DFT results

At the r2SCAN level, a neutral Si vacancy (V_Si) (site 1 of 2) in Sn2Si3C2Ge3 (C2, No. 5) (30-site supercell) shows an average outward displacement of the defect's nearest neighbors of 0.384 Å and a maximum host-atom displacement of 1.408 Å.

According to r2SCAN, a neutral Zn antisite on the Hf site (Zn_Hf) (13-fold site) in Hf3Pt2PdZnIn2 (Cm, No. 8) (27-site supercell) has an average outward displacement of the defect's nearest neighbors of 0.013 Å and a maximum host-atom displacement of 0.181 Å.

At the r2SCAN+D3(BJ) level, a neutral I antisite on the Cl site (I_Cl) (1-fold site) in iodine monochloride (Cm, No. 8) (32-site supercell) shows an average outward displacement of the defect's nearest neighbors of 0.074 Å and a maximum host-atom displacement of 0.320 Å.

At the r2SCAN level, a neutral Ge vacancy (site 1 of 2) in Sn5Ge2Si3 (Imm2) (30-atom cell) shows an average outward displacement of the defect's nearest neighbors of -0.547 Å and a maximum host-atom displacement of 2.456 Å.

According to r2SCAN, a neutral O vacancy (V_O) (next to 2 Mg and 2 Zn) in Mg2CdZn2O5 (C2, No. 5) (30-site supercell) has an average outward displacement of the defect's nearest neighbors of -0.079 Å and a maximum host-atom displacement of 0.235 Å.

According to r2SCAN, a neutral K vacancy (V_K) in K2SrZn2S4 (C2/m, No. 12) (27-site supercell) has an average outward displacement of the defect's nearest neighbors of -0.032 Å and a maximum host-atom displacement of 0.279 Å.

At the r2SCAN level, a neutral Co vacancy (V_Co) in NbCoP (P31m, No. 157) (27-site supercell) shows an average outward displacement of the defect's nearest neighbors of -0.017 Å and a maximum host-atom displacement of 0.136 Å.

According to r2SCAN, a neutral La vacancy (8-fold site) in La3YGa4 (P4/mmm) (32-atom cell) has an average outward displacement of the defect's nearest neighbors of -0.659 Å and a maximum host-atom displacement of 0.659 Å.

At the r2SCAN level, a neutral Mo vacancy (V_Mo) (next to 2 Al, 4 Mo and 2 Ti) in TiMo6Al (C2/m, No. 12) (24-site supercell) shows an average outward displacement of the defect's nearest neighbors of -0.061 Å and a maximum host-atom displacement of 0.106 Å.

At the r2SCAN level, a neutral W antisite on the Ta site (W_Ta) (site 3 of 3) in Ti5Ta5W2 (C2/m, No. 12) (36-site supercell) shows an average outward displacement of the defect's nearest neighbors of -0.024 Å and a maximum host-atom displacement of 0.082 Å.

According to r2SCAN, a neutral Mg vacancy (V_Mg) in Mg3Y3PdCuAl (P3, No. 143) (27-site supercell) has an average outward displacement of the defect's nearest neighbors of -0.005 Å and a maximum host-atom displacement of 0.155 Å.

According to r2SCAN, a neutral C vacancy (Vac_C) (site 3 of 5) in Ta3TiVC5 (R3m, No. 160) (40-site supercell) has an average outward displacement of the defect's nearest neighbors of 0.063 Å and a maximum host-atom displacement of 0.114 Å.

According to r2SCAN, a neutral Hf vacancy (V_Hf) (12-fold site) in Hf6PtAl2 (P-62m, No. 189) (27-site supercell) has an average outward displacement of the defect's nearest neighbors of -0.051 Å and a maximum host-atom displacement of 0.174 Å.

According to r2SCAN, a neutral Ge vacancy (V_Ge) (next to 4 Si) in Ge3Si2C (I-4m2, No. 119) (54-site supercell) has an average outward displacement of the defect's nearest neighbors of -0.353 Å and a maximum host-atom displacement of 0.491 Å.

At the r2SCAN+D3(BJ) level, a neutral In vacancy (V_In) in InGa3Se2S2 (P-3m1, No. 164) (48-site supercell) shows an average outward displacement of the defect's nearest neighbors of -0.070 Å and a maximum host-atom displacement of 0.878 Å.

At the r2SCAN level, a neutral Pb-on-S antisite in Pb2STe (R-3m) (32-atom cell) shows an average outward displacement of the defect's nearest neighbors of 0.104 Å and a maximum host-atom displacement of 0.134 Å.